DFT results

compound	symmetry	system	theory	distance from the Cu atom to its nearest neighbour, O (charge +1) [Å]	displacement of the Cu atom from the lattice site (charge +1) [Å]	distance from the Cu atom to its nearest neighbour, O (charge 0) [Å]	displacement of the Cu atom from the lattice site (charge 0) [Å]	distance from the Cu atom to its nearest neighbour, O (charge -1) [Å]	displacement of the Cu atom from the lattice site (charge -1) [Å]
hafnium silicate	I41/amd	Cu dopant on a Si site (Cu(Si))	DD-RSH-CAM	1.74	0.50	1.73	0.24	1.78	0.01